LAK on r2SCAN geometries predicts that an O atom (bonded to 2 In and 1 Ga; 3.78 Å from the defect) at interstitial H (charge -1; as H on metal; nearest metals Ga at 1.6 Å, In at 2.7 Å, Ga at 2.7 Å, Ga at 2.9 Å and Zn at 2.9 Å) in amorphous InGaZnO4 of low density (5.24 g/cm³) (remark: such values missed their lab check; a learned potential made the glass; usually not the lowest form at this charge) has an oxygen-17 quadrupolar coupling C_Q of 3.04 MHz.